SnCl2 in P3; optB86b-vdW; density 4.12 g/cm^3; signed distance to the hull of all other phases (positive above) 14 meV per atom; vs expt.: SnCl2 (orthorhombic, Pnma): density 3.9 g/cm³
AgGaSiS4 in I-4; HSEsol; computed bandgap 3.45 eV
HgTeS3 in Pnma; r2SCAN+rVV10; total magnetic moment per atom 0.00 Bohr magnetons per atom
Cs2SiN2 in C2/m; r2SCAN+rVV10; E_f -0.71 eV atom⁻¹
D03 Fe3Co in Fm-3m; DFT-r2SCAN; rigidity modulus 100 GPa; elastic modulus (E) 258 GPa
K2Be2MnTe4 in I222; DFT-r2SCAN; maximum magnetic moment on an individual atom 4.23 Bohr magnetons; magnetic polarization J 0.00 T; E(lowest non-FM order) − E(FM) -217 meV per magnetic atom
TlSe-type TlInS2 in I4/mcm; DFT-HSE06; E_f -0.60 eV atom⁻¹
KMgAlF6 in F-43m; DFT-r2SCAN; V/N 12.4 Å3/atom
Li2WO4-IV in C2/c; DFT-HSE06; computed bandgap 5.30 eV; vs expt.: Li2WO4 (R-3): optical gap 4.1 eV (direct allowed Tauc fit, UV-Vis Kubelka-Munk Tauc plot)
Cs2PbZnF6 in Fm-3m; r2SCAN+rVV10; total magnetic moment per atom 0.00 Bohr magnetons per atom
OsIr4Cu3 in P-6m2; DFT-r2SCAN; rigidity modulus 140 GPa; elastic modulus (E) 360 GPa
RbFe3O5 in P-1; DFT-r2SCAN; total magnetic moment per atom 0.00 Bohr magnetons per atom